With r²SCAN, we obtain for CuTaO3F [P-1] (at 300 K) a lattice thermal conductivity κ$_{L}$ of 8.3 W/mK, a lattice thermal conductivity κ$_{pure}$ of isotopically pure material of 8.3 W/mK, a lattice thermal conductivity at a grain size of 100 nm of 5.4 W/mK, a lattice thermal diffusivity of 3.2 mm²/s, a C$_{V}$/V of 2.57 MJ/(m³ K) and a C$_{v}$-weighted anharmonic phonon linewidth as % of frequency of 1.7.

Calculations on Zr2O(PO4)2 [Cmce] with r²SCAN yield a hole Fröhlich polaron binding energy of 473 meV and a large-polaron binding energy for electrons of 378 meV.

With r²SCAN, we obtain for CsSiP$_{2}$O$_{7}$F [P2$_{1}$, #4] a maximum phonon frequency of 1289 cm⁻¹, a highest LO phonon frequency at Γ of 1289 cm⁻¹, an arithmetic mean of the phonon frequencies of 514 cm⁻¹, a first-moment Debye temperature of 985 K, a widest phononic band gap of 91 cm⁻¹ and an E$_{ZPE}$ of 95.5 meV/atom.

With r2SCAN+U, we obtain for ZnMnTiP$_{3}$O$_{12}$ [Cc, #9] a square root of the a-axis mean-square displacement of O at 298 K of 0.106 Å, a √⟨u_b²⟩ of O at 298 K of 0.103 Å and a √⟨u_c²⟩ of O at 298 K of 0.105 Å.

With r²SCAN, we obtain for Al$_{2}$Cu$_{2}$TeS$_{3}$ [C2, #5] (remark: signs depend on the cell's orientation) a piezoelectric constant d34 of -2.2 pC/N and a piezoelectric constant d36 of -0.7 pC/N.

Calculations on holes in GeB$_{4}$O$_{7}$ [Pmn2$_{1}$, #31] with HSE06 + SOC yield a max. power factor/τ (T = 300 K) of 8.0 ×10¹⁰ W/(m K² s), a max. power factor/τ (T = 600 K) of 26 ×10¹⁰ W/(m K² s) and a max. power factor/τ (T = 900 K) of 40 ×10¹⁰ W/(m K² s).

Calculations on AgCu2PS4 [I-42m] (at 300 K) with r²SCAN yield a cubic anharmonic force as a percentage of the harmonic force at classical thermal displacements of 22, a four-phonon percentage of the total scattering rate of heat-carrying phonons of 26 and a percentage of lattice thermal conductivity from wave-like tunnelling of 15.

Calculations on CB electrons in Ti$_{3}$La$_{4}$O$_{12}$ [R-3, #148] with HSE06 + SOC yield a Seebeck coefficient (1e+18 cm⁻³ doping, 900 K) of -845 μV/K, a Seebeck coefficient (1e+19 cm⁻³ doping, 900 K) of -647 μV/K, a Seebeck coefficient (1e+20 cm⁻³ doping, 900 K) of -448 μV/K and a Seebeck coefficient (1e+21 cm⁻³ doping, 900 K) of -249 μV/K.

Calculations on CB electrons in In$_{4}$SeS$_{3}$ [Pmn2$_{1}$, #31] with r2SCAN + SOC (remark: The undoped crystal's own electrons and holes change the coefficient by 10 μV/K or more up to 10¹⁸ per cm³ at 900 K, and the second set's often at heavier doping and lower temperature too. Those values hang on the gap, and on giving electrons and holes the same relaxation time. r2SCAN usually makes a gap too narrow. HSE06 gives these bands a gap of 1.48 eV) yield a maximum PF/τ at 900 K with a Seebeck coefficient of at least 100 μV/K in magnitude of 18 ×10¹⁰ W/(m K² s).

Calculations on holes in Ga$_{2}$ZnTe$_{3}$S [P1, #1] with r2SCAN + SOC yield a Seebeck coefficient (1e+18 cm⁻³ doping, 300 K) of 420 μV/K, a Seebeck coefficient (1e+19 cm⁻³ doping, 300 K) of 233 μV/K, a Seebeck coefficient (1e+20 cm⁻³ doping, 300 K) of 105 μV/K and a Seebeck coefficient (1e+21 cm⁻³ doping, 300 K) of 55 μV/K.

With HSE, we obtain for CuTeF$_{6}$ [P-1, #2] an electronic dielectric constant of 2.80, a refractive index of 1.67, a birefringence of 0.115, an optical reflectivity at photon energies below E$_{g}$ of 0.063 and a high-frequency polarizability α$_{∞}$ of 10.3 Å³ per formula unit.

With r2SCAN+U, we obtain for MnBa$_{3}$Sb$_{2}$O$_{9}$ [P-3m1, #164] (at 300 K) a 50% thermal conductivity accumulation frequency of 63 cm⁻¹ and a 90% thermal conductivity accumulation frequency of 209 cm⁻¹.